formula, symmetry, method, result
Ac(SH)S, P21/c, r²SCAN+rVV10, nearest neighbours (H–S) 1.35 Å; nearest neighbours (Ac–S) 2.92 Å
YIr4Zn8, I4/mmm, r2SCAN, nearest neighbours (Ir–Zn) 2.55 Å; nearest neighbours (Y–Zn) 2.86 Å
C4H6Cl4Cu4N4, P21/c, r²SCAN+rVV10, nearest neighbours (C–H) 1.09 Å; nearest neighbours (C–N) 1.34 Å; nearest neighbours (Cu–N) 1.91 Å; nearest neighbours (Cu–Cl) 2.26 Å
Y3Ni3Al8, C2/m, r2SCAN, nearest neighbours (Ni–Al) 2.42 Å; nearest neighbours (Y–Al) 2.94 Å
CsYW2O8, P-3m1, r2SCAN, nearest neighbours (W–O) 1.74 Å; nearest neighbours (Y–O) 2.24 Å; nearest neighbours (Cs–O) 3.26 Å
La3Ti4O12, Amm2, r²SCAN+U, nearest neighbours (Ti–O) 1.90 Å; nearest neighbours (La–O) 2.49 Å
Sc2ZrRh4Zn, R-3m, r2SCAN, nearest neighbours (Sc–Rh) 2.63 Å; nearest neighbours (Zr–Rh) 2.70 Å; nearest neighbours (Rh–Zn) 2.75 Å
MnSbPoO6, Cc, r²SCAN+U, nearest neighbours (Mn–O) 1.92 Å; nearest neighbours (Sb–O) 1.97 Å; nearest neighbours (Po–O) 2.13 Å
WH, P63/mmc, r2SCAN, nearest neighbours (W–H) 2.06 Å
Sb3O4F, Cc, r2SCAN, nearest neighbours (Sb–O) 1.96 Å; nearest neighbours (Sb–F) 2.03 Å
Ag2Ni2RhO6, C2/m, r²SCAN+U, nearest neighbours (Ni–O) 1.92 Å; nearest neighbours (Rh–O) 1.97 Å; nearest neighbours (Ag–O) 2.06 Å
PtZn2Ge, P63/mmc, r2SCAN, nearest neighbours (Pt–Ge) 2.48 Å; nearest neighbours (Pt–Zn) 2.61 Å
InPa(BO3)2, C2/c, r2SCAN, nearest neighbours (B–O) 1.36 Å; nearest neighbours (Pa–O) 2.15 Å; nearest neighbours (In–O) 2.81 Å
Pb2SnCl8, C2/m, r²SCAN+rVV10, nearest neighbours (Sn–Cl) 2.37 Å; nearest neighbours (Pb–Cl) 2.72 Å
BaSr5Mg6, Cmmm, r2SCAN, nearest neighbours (Sr–Mg) 3.60 Å; nearest neighbours (Ba–Mg) 3.69 Å
LaAg2Zn, Fm-3m, r2SCAN, nearest neighbours (Ag–Zn) 3.06 Å; nearest neighbours (La–Ag) 3.06 Å
Cs2WF6, P-3m1, r²SCAN+U, nearest neighbours (W–F) 1.98 Å; nearest neighbours (Cs–F) 3.13 Å
TlGeVBr6, P312, r²SCAN+U+rVV10, nearest neighbours (V–Br) 2.56 Å; nearest neighbours (Ge–Br) 2.76 Å; nearest neighbours (Tl–Br) 3.23 Å
Mn2P, Pnma, r2SCAN, nearest neighbours (Mn–P) 2.26 Å
Y3Co7Ni2, R-3m, r2SCAN, nearest neighbours (Co–Co) 2.43 Å; nearest neighbours (Co–Ni) 2.44 Å; nearest neighbours (Y–Ni) 2.85 Å; nearest neighbours (Y–Co) 2.87 Å
K2NiSb2, Cmcm, r²SCAN+rVV10, nearest neighbours (Ni–Sb) 2.52 Å; nearest neighbours (K–Ni) 3.16 Å; nearest neighbours (K–Sb) 3.53 Å
Ra2Ca2P2O, I4/mmm, r²SCAN+rVV10, nearest neighbours (Ca–O) 2.34 Å; nearest neighbours (Ra–O) 2.91 Å; nearest neighbours (Ca–P) 3.11 Å
ScHf2Ni4Si4, Immm, r2SCAN, nearest neighbours (Ni–Si) 2.33 Å; nearest neighbours (Sc–Si) 2.71 Å; nearest neighbours (Hf–Si) 2.77 Å
C12H9BrClN3O4, P-1, r²SCAN+rVV10, nearest neighbours (H–N) 1.02 Å; nearest neighbours (C–H) 1.08 Å; nearest neighbours (O–N) 1.23 Å; nearest neighbours (C–O) 1.25 Å; nearest neighbours (C–N) 1.32 Å; nearest neighbours (C–C) 1.37 Å
Mn2Pd6B, Fm-3m, r2SCAN, nearest neighbours (Pd–B) 2.05 Å; nearest neighbours (Mn–Pd) 2.83 Å
YNi6Zn6, Immm, r2SCAN, nearest neighbours (Ni–Zn) 2.42 Å; nearest neighbours (Ni–Ni) 2.45 Å; nearest neighbours (Zn–Zn) 2.54 Å; nearest neighbours (Y–Zn) 2.82 Å
LaYI5, P21/m, r²SCAN+rVV10, nearest neighbours (Y–I) 3.09 Å; nearest neighbours (La–I) 3.24 Å
La2Ce3AcN6, C2/m, r2SCAN, nearest neighbours (Ce–N) 2.46 Å; nearest neighbours (La–N) 2.63 Å; nearest neighbours (Ac–N) 2.72 Å
Ti5P3O, P63/mcm, r2SCAN, nearest neighbours (Ti–O) 2.17 Å; nearest neighbours (Ti–P) 2.50 Å
Ca2FeGe2, C2/m, r2SCAN, nearest neighbours (Fe–Ge) 2.48 Å; nearest neighbours (Ca–Ge) 2.98 Å
Li3Sc3ZrS8, R-3m, r2SCAN, nearest neighbours (Zr–S) 2.57 Å; nearest neighbours (Sc–S) 2.58 Å; nearest neighbours (Li–S) 2.66 Å
NiTcO5, C2/c, r²SCAN+U, nearest neighbours (Tc–O) 1.71 Å; nearest neighbours (Ni–O) 1.90 Å